DFT results

gas-phase reaction GaMe2(NiPr2) → GaHMe2 + iPrN=CMe2 by transition-state theory on r2SCAN-D4//PBE0-D3(BJ) (remark: not checked against measurements) → log10 of the HPL rate constant k∞ in s⁻¹ at 200 °C -0.2, log10 of the HPL rate constant k∞ in s⁻¹ at 300 °C 2.2